{"compound": "La2NiAlO6", "space_group": "R-3", "system": "spins ferromagnetic", "method": "GGA-PBEsol", "net magnetic moment μ [Bohr magnetons per atom]": 0.10}
{"compound": "CuCo3CaB", "space_group": "P6/mmm", "system": "+1.5% biaxial strain in (0001), no Poisson relaxation", "method": "GGA-PBEsol", "net magnetic moment μ [Bohr magnetons per atom]": 0.42}
{"compound": "NiCo5Si6", "space_group": "C2/m", "method": "GGA-PBEsol", "net magnetic moment μ [Bohr magnetons per atom]": 0.10}
{"compound": "RhMn2Se4", "space_group": "C2/m", "system": "++− spin pattern", "method": "GGA-PBEsol", "net magnetic moment μ [Bohr magnetons per atom]": 0.24}
{"compound": "Cu2Ni5Ru", "space_group": "P-6m2", "method": "GAM", "net magnetic moment μ [Bohr magnetons per atom]": 0.49}
{"compound": "VPt4Ge3", "space_group": "I4/mmm", "method": "BEEF-vdW", "net magnetic moment μ [Bohr magnetons per atom]": 0.23}
{"compound": "AlAg5NiRu", "space_group": "Pmm2", "method": "GGA-PBEsol", "net magnetic moment μ [Bohr magnetons per atom]": 0.10}
{"compound": "OsMnSi2", "space_group": "P2_1", "system": "under 6 GPa", "method": "GGA-PBEsol", "net magnetic moment μ [Bohr magnetons per atom]": 0.19}
{"compound": "SnCuU", "space_group": "P6_3/mmc", "system": "biaxial ε∥ = +3%, (0001) plane", "method": "AM05", "net magnetic moment μ [Bohr magnetons per atom]": 0.84}
{"compound": "NiCl3", "space_group": "R-3c", "method": "GGA-PBEsol", "net magnetic moment μ [Bohr magnetons per atom]": 0.19}
{"compound": "U2RbKO6", "space_group": "Fm-3m", "system": "[111] axis strained uniaxially by +2%", "method": "LDA+U", "net magnetic moment μ [Bohr magnetons per atom]": 0.20}
{"compound": "Au5Ti3", "space_group": "P4/mmm", "method": "rSCAN", "net magnetic moment μ [Bohr magnetons per atom]": 0.30}
{"compound": "MoMgF6", "space_group": "P-31c", "system": "biaxial ε∥ = +0.8%, (0001) plane", "method": "GGA-PBEsol", "net magnetic moment μ [Bohr magnetons per atom]": 0.25}
{"compound": "MnTe2", "space_group": "P6_3mc", "system": "at the lattice parameters of TiTe2", "method": "rev-vdW-DF2", "net magnetic moment μ [Bohr magnetons per atom]": 0.91}
{"compound": "Mn2Ba3S6", "space_group": "I4/mmm", "system": "spin-polarized, FM", "method": "BEEF-vdW", "net magnetic moment μ [Bohr magnetons per atom]": 0.73}
{"compound": "CuUC2", "space_group": "P4/nmm", "method": "PBEsol+SOC", "net magnetic moment μ [Bohr magnetons per atom]": 0.16}
{"compound": "PdCr2Te6", "space_group": "P-31m", "system": "under 4 GPa", "method": "OFR2", "net magnetic moment μ [Bohr magnetons per atom]": 0.56}
{"compound": "Ag4V", "space_group": "C2/m", "method": "r2SCAN meta-GGA", "net magnetic moment μ [Bohr magnetons per atom]": 0.00}
{"compound": "AuCo7", "space_group": "Fm-3m", "system": "at the lattice parameters of Co7Cu", "method": "revTPSS", "net magnetic moment μ [Bohr magnetons per atom]": 1.46}
{"compound": "hematite (Fe2O3)", "system": "shear strain of +1.12% between the [11-20] and [0001] directions", "method": "MS-B86bl", "net magnetic moment μ [Bohr magnetons per atom]": 1.99, "experimental value": "unstrained Fe2O3 (α (hematite), R-3c): saturation moment per atom 0.002 μB (in a saturating field, along perpendicular to [111], weak ferromagnetic moment of canted antiferromagnet)"}
{"compound": "MoV2O6", "space_group": "P-31m", "system": "biaxial ε∥ = +3.6%, (0001) plane", "method": "DFT-LDA", "net magnetic moment μ [Bohr magnetons per atom]": 0.41}
{"compound": "Al2Co8MoTi", "space_group": "P3m1", "method": "DFT-LDA", "net magnetic moment μ [Bohr magnetons per atom]": 0.18}
{"compound": "Ni7Ag", "space_group": "Fm-3m", "system": "on the lattice of Cu7Ag", "method": "HSE12", "remark": "doubtful: the run may have ended in a false, metastable or unconverged electronic or spin state", "net magnetic moment μ [Bohr magnetons per atom]": 0.71}
{"compound": "Ga3Np", "space_group": "P4/mmm", "system": "[110] axis strained uniaxially by +1.5%", "method": "GGA-PBEsol", "remark": "not the ground state", "net magnetic moment μ [Bohr magnetons per atom]": 0.00}
{"compound": "Pt2CoMo", "space_group": "Pmm2", "system": "spin spiral with a rotation angle of 90°", "method": "GGA-PBEsol", "net magnetic moment μ [Bohr magnetons per atom]": 0.00}
{"compound": "CoRuAcO6", "space_group": "P312", "system": "biaxial ε∥ = -3%, (10-10) plane", "method": "r2SCAN meta-GGA", "net magnetic moment μ [Bohr magnetons per atom]": 0.22}
{"compound": "NiTlF3", "space_group": "Pm-3m", "system": "at the lattice parameters of TlPdF3", "method": "HSE06 hybrid DFT", "net magnetic moment μ [Bohr magnetons per atom]": 0.40, "experimental value": "unstrained NiTlF3 (6H, P63/mmc): saturation moment per atom 0.084 μB (77 K)"}
{"compound": "Ni7Hf", "space_group": "P-6m2", "method": "vdW-DF2", "net magnetic moment μ [Bohr magnetons per atom]": 0.12}
{"compound": "ZrTb3P4", "space_group": "Cmmm", "method": "HSE06 hybrid DFT", "net magnetic moment μ [Bohr magnetons per atom]": 2.25}
{"compound": "MnNiSn", "space_group": "P63/mmc", "system": "on the lattice of MnNiGe", "method": "r2SCAN meta-GGA", "net magnetic moment μ [Bohr magnetons per atom]": 1.18}
{"compound": "Co2CrGe", "space_group": "P4/mmm", "system": "biaxial ε∥ = +1.6%, (110) plane", "method": "GGA-PBEsol", "net magnetic moment μ [Bohr magnetons per atom]": 1.00}
{"compound": "thortveitite-type Mn2As2O7", "system": "(001)-layered antiferromagnetic order", "method": "HSE06 hybrid DFT", "net magnetic moment μ [Bohr magnetons per atom]": 0.00}